First-principles data

Compound, Case, Functional, Remark, ΔH_rxn(298 K) [eV]
the reaction Ru(C6H6)(chd)(g) + 12 (CH3)2NNH2(g) → Ru(s) + 12 CH3NCH2(g) + 12 HCN(g) + 19 H2(g), "chd: 1,3-cyclohexadiene", CCSD(T) with measured sublimation enthalpies, -, 13.39
reaction Ru(EtCp)2(g) + SiHCl3(g) → RuSi(s) + 2 cyclo[C(CHCH3)CHCHCHCH](g) + 3 HCl(g), -, CCSD(T) with measured sublimation enthalpies and rev-vdW-DF2's formation energy of the solid, -, 3.69
reaction Mo(CH2CHCH2)Cp(CO)2(g) + 8 HCOOH(g) → Mo(s) + 18 CO(g) + 13 H2(g), -, ωB97M(2) with measured sublimation enthalpies, the same calculation in ωB97M-V missed its lab check, 12.78
reaction TaCp(CO)4(g) + 3 Al(CH3)3(g) → Al3Ta(s) + CpH(g) + 5/2 C2H4(g) + 4 CO(g) + 4 CH4(g), -, ωB97M-V with measured sublimation enthalpies and rev-vdW-DF2's formation energy of the solid, this method missed its lab check, 1.27
reaction Pt(acac)2(g) + SiH3N(CH3)2(g) → PtSi(s) + 2 CH3C(O)CHCCH2(g) + CH3NCH2(g) + H2(g) + 2 H2O(g), acac: acetylacetonate, ωB97M-V with measured sublimation enthalpies and rev-vdW-DF2's formation energy of the solid, this method missed its lab check, 1.46
the reaction Ni(iPr-dad)2(g) + 2 SiH3CH3(g) → NiSi2(s) + 8/3 CH3C(CH2)NH2(g) + 4/3 CH2CNH(g) + 11/3 C2H4(g) + 10/3 H2(g), "iPr-dad: 1,4-diisopropyl-1,4-diazabutadiene", ωB97M(2) with measured sublimation enthalpies and rev-vdW-DF2's formation energy of the solid, the same calculation in ωB97M-V missed its lab check, 4.99
reaction Ir(C2H4)2Cp(g) + 37/2 O3(g) → Ir(s) + C2H4(g) + 7 CO2(g) + 37/2 O2(g) + 9/2 H2O(g), -, ωB97M(2) with measured sublimation enthalpies, the same calculation in ωB97M-V missed its lab check, -74.47
the reaction 2 RuH2(PF3)4(g) + 6 SiH3Cl(g) → Ru2Si3(s) + 8 PF3(g) + 3 SiCl2(g) + 11 H2(g), -, ωB97M(2) with measured sublimation enthalpies and rev-vdW-DF2's formation energy of the solid, the same calculation in ωB97M-V missed its lab check, 5.93
the reaction Rh(CH2CHCHCH2)Cp(g) + 47/4 O2(g) → Rh(s) + 9 CO2(g) + 11/2 H2O(g), -, ωB97M(2) with measured sublimation enthalpies, the same calculation in ωB97M-V missed its lab check, -51.94
reaction TaCp(CO)4(g) + 2 SiH4(g) → TaSi2(s) + 5/2 C2H2(g) + 4 CO(g) + 4 H2(g), -, CCSD(T) with measured sublimation enthalpies and rev-vdW-DF2's formation energy of the solid, -, 4.97
the reaction Ti(N(CH3)2)2Cl2(g) + 7 AlH3(N(CH3)3)(g) → Al3Ti(s) + 2 AlH2(N(CH3)2)(g) + 2 AlH2Cl(g) + 7 N(CH3)3(g) + 13/2 H2(g), -, ωB97M-V with measured sublimation enthalpies and rev-vdW-DF2's formation energy of the solid, this method missed its lab check, 2.49
reaction 3 Pt(MeCp)(CH3)3(g) + SiHCl3(g) → Pt3Si(s) + 3 cyclo[C(CH2)CHCHCHCH](g) + 2 C2H4(g) + 5 CH4(g) + 3 HCl(g), -, ωB97M-V with measured sublimation enthalpies and rev-vdW-DF2's formation energy of the solid, this method missed its lab check, -2.59
reaction Ti(N(CH3)2)4(g) + 1/2 [AlCl3]2(g) + 3/2 H2(g) → TiAl(s) + 2 HN(CH3)2(g) + 2 CH3NCH2(g) + 3 HCl(g), -, ωB97M(2) with measured sublimation enthalpies and rev-vdW-DF2's formation energy of the solid, the same calculation in ωB97M-V missed its lab check, 6.58
"gas-to-solid reaction forming one MoSi₂(s) from MoF₆(g) and 7/2 SiH₃Cl(g), with 3/2 SiF₄(g), 7/2 H₂(g) and 7/2 HCl(g) as by-products", -, ωB97M-V with measured sublimation enthalpies and rev-vdW-DF2's formation energy of the solid, this method missed its lab check, -7.72
reaction 1/2 [Al(N(CH3)2)3]2(g) + RhCp(CO)2(g) → RhAl(s) + CpH(g) + 3 CH3NCH2(g) + 2 CO(g) + H2(g), -, ωB97M(2) with measured sublimation enthalpies and rev-vdW-DF2's formation energy of the solid, the same calculation in ωB97M-V missed its lab check, 4.13
reaction 3 Mo(C6H6)2(g) + 1/2 Si2H6(g) → Mo3Si(s) + 6 C6H6(g) + 3/2 H2(g), -, CCSD(T) with measured sublimation enthalpies and rev-vdW-DF2's formation energy of the solid, -, -6.53
reaction WOCl4(g) + 7 SiHCl3(g) → WSi2(s) + 4 SiCl4(g) + SiCl3OH(g) + 6 HCl(g), -, ωB97M(2) with measured sublimation enthalpies and rev-vdW-DF2's formation energy of the solid, the same calculation in ωB97M-V missed its lab check, 0.47
reaction TiCl₄(gas) + 8 SiHCl₃(gas) ⟶ TiSi₂(solid) + 4 SiCl₄(gas) + 2 SiCl₂(gas) + 8 HCl(gas), -, ωB97M-V with measured sublimation enthalpies and rev-vdW-DF2's formation energy of the solid, this method missed its lab check, 8.08
reaction TiBr4(g) + 3/2 SiH3Cl(g) → TiSi(s) + 1/2 SiHCl3(g) + 4 HBr(g), -, ωB97M-V with measured sublimation enthalpies and rev-vdW-DF2's formation energy of the solid, this method missed its lab check, 1.81
reaction IrCp(CO)2(g) + AlI3(g) + 1/2 H2(g) → IrAl(s) + CpH(g) + 2 CO(g) + 3/2 I2(g), -, CCSD(T) with measured sublimation enthalpies and rev-vdW-DF2's formation energy of the solid, -, 2.26
reaction 2 NiCp2(g) + SiH3CH3(g) → Ni2Si(s) + 4 CpH(g) + 1/2 C2H4(g), -, ωB97M-V with measured sublimation enthalpies and rev-vdW-DF2's formation energy of the solid, this method missed its lab check, -2.43
reaction Cu(P(CH3)3)(acac)(g) + 3/2 [Al(N(CH3)2)3]2(g) + 7/2 H2(g) → CuAl2(s) + Al(N(CH3)2)2(acac)(g) + P(CH3)3(g) + 7 HN(CH3)2(g), acac: acetylacetonate, ωB97M(2) with measured sublimation enthalpies and rev-vdW-DF2's formation energy of the solid, the same calculation in ωB97M-V missed its lab check, 3.03
the reaction 12 Al(CH3)2Cl(g) + ScI3(g) → Al3Sc(s) + 6 Al(CH3)Cl2(g) + 3 AlI(g) + 18 CH3(g), -, ωB97M-V with measured sublimation enthalpies and rev-vdW-DF2's formation energy of the solid, this method missed its lab check, 36.09
reaction 3 Ir(EtCp)(cod)(g) + 5/3 Si3H8(g) → Ir3Si5(s) + 3 cyclo[C(CHCH3)CHCHCHCH](g) + 3 CHCCCH(g) + 6 C2H2(g) + 103/6 H2(g), "cod: 1,5-cyclooctadiene", CCSD(T) with measured sublimation enthalpies and rev-vdW-DF2's formation energy of the solid, -, 23.64
reaction TaF5(g) + 5 AlCl3(g) + 5/2 H2(g) → Ta(s) + 5 AlCl2F(g) + 5 HCl(g), -, ωB97M-V with measured sublimation enthalpies, this method missed its lab check, 3.77
reaction NbCl5(g) + 11/2 Si2Cl6(g) + H2(g) → NbSi2(s) + 9 SiCl4(g) + 2 HCl(g), -, ωB97M(2) with measured sublimation enthalpies and rev-vdW-DF2's formation energy of the solid, the same calculation in ωB97M-V missed its lab check, -2.56
reaction Co(iPr-dad)2(g) + 4 SiH3Cl(g) → CoSi2(s) + 8/3 CH3CCH(g) + 2 SiCl2(g) + 2 CH3CN(g) + C2H4(g) + 2 HCN(g) + 32/3 H2(g), "iPr-dad: 1,4-diisopropyl-1,4-diazabutadiene", ωB97M(2) with measured sublimation enthalpies and rev-vdW-DF2's formation energy of the solid, the same calculation in ωB97M-V missed its lab check, 11.52
reaction Co(Me-amd)2(g) → Co(s) + 2 CH3NC(CH3)NCH2(g) + H2(g), "Me-amd: N,N'-dimethylacetamidinate", ωB97M(2) with measured sublimation enthalpies, the same calculation in ωB97M-V missed its lab check, 1.72
reaction Ni(EtCp)2(g) + 3 AlH3(N(CH3)3)(g) → NiAl3(s) + 2 cyclo[C(CHCH3)CHCHCHCH](g) + 3 N(CH3)3(g) + 11/2 H2(g), -, ωB97M(2) with measured sublimation enthalpies and rev-vdW-DF2's formation energy of the solid, the same calculation in ωB97M-V missed its lab check, 1.34
reaction Ru(C6H6)(chd)(g) + 3 [Al(N(CH3)2)3]2(g) → RuAl6(s) + chd(g) + C6H6(g) + 17/2 HN(CH3)2(g) + 19/2 CH3NCH2(g) + 1/2 H2(g), "chd: 1,3-cyclohexadiene", ωB97M-V with measured sublimation enthalpies and rev-vdW-DF2's formation energy of the solid, this method missed its lab check, 19.34
reaction NiCp(NO)(g) + 4 SiHCl3(g) + 4 H2(g) → NiSi(s) + CpH(g) + 3 SiCl2(g) + 6 HCl(g) + NH3(g) + H2O(g), -, ωB97M(2) with measured sublimation enthalpies and rev-vdW-DF2's formation energy of the solid, the same calculation in ωB97M-V missed its lab check, 5.58